First-principles data

PET-OMat-S (machine-learned potential) run on Cd₃MgS₄ in P4̄3m, cubic, biaxially strained by -0.8% in the (001) plane (remark: without LO-TO splitting) finished: top optical phonon = 320 cm⁻¹